crystal  space group  system  method  remark  ²⁹Si HFC A_xx (principal value of smallest magnitude) [MHz]  median-magnitude eigenvalue of A(²⁹Si) [MHz]  largest-magnitude principal value of the ²⁹Si hyperfine tensor [MHz]
diamond cubic Si  Fd-3m  interstitial Fe, charge 0, spin 1, about Td symmetry, nucleus: Si with 4 Si at 2.34 to 2.38 Å and 1 Fe at 2.40 Å, 2.4 Å from the atom with the most spin, mean of 4 alike  HSE06  the isotropic part lacks core polarization  0.23  0.23  6.57